{"formula": "orthorhombic Ca-Ir-Sn compound CaIrSn2", "sg": "Cmcm, No. 63", "xc": "r2SCAN meta-GGA", "shear modulus [GPa]": 43, "Young's modulus [GPa]": 111}
{"formula": "cubic Ti-Pt-In compound Ti6PtIn", "sg": "Pm-3, No. 200", "case": "(211) surface plane", "xc": "r2SCAN meta-GGA", "surface energy [J/m²]": 1.9}
{"formula": "rock-salt barium monosulfide", "sg": "Fm-3m, No. 225", "xc": "derived from diffusion Monte Carlo on cohesion (with LDA's fixed nodes) and from the RPA on formation and cohesion (on r²SCAN's orbitals)", "shortfall of the RPA's cohesive energy [eV per atom]": 0.12}
{"formula": "orthorhombic HgSbAs", "sg": "I2_12_12_1, No. 24", "xc": "rev-vdW-DF2", "volume [Å³ per atom]": 29}